{"compound": "Y₂Rh₄Pt₂B", "space_group": "I4/mmm, no. 139", "method": "r2SCAN meta-GGA", "interband ε2 (0.5 eV)": 49, "interband ε2 (0.75 eV)": 32, "interband ε2 (1 eV)": 28, "interband ε2 (1.25 eV)": 20, "interband ε2 (1.5 eV)": 15, "interband ε2 (2 eV)": 23}
{"compound": "ZrTiCSb", "space_group": "P-3m1", "method": "r2SCAN meta-GGA", "interband ε2 (0.5 eV)": 43, "interband ε2 (0.75 eV)": 39, "interband ε2 (1 eV)": 33, "interband ε2 (1.25 eV)": 31, "interband ε2 (1.5 eV)": 28, "interband ε2 (2 eV)": 17}
{"compound": "Cu2GeTe4", "space_group": "I-42m", "method": "r2SCAN+rVV10", "interband ε2 (3 eV)": 8.0, "interband ε2 (5 eV)": 10}
{"compound": "Nb₅Ni", "space_group": "Cmmm, no. 65", "method": "r2SCAN meta-GGA", "interband ε2 (0.5 eV)": 128, "interband ε2 (0.75 eV)": 97, "interband ε2 (1 eV)": 80, "interband ε2 (1.25 eV)": 68, "interband ε2 (1.5 eV)": 57, "interband ε2 (2 eV)": 32}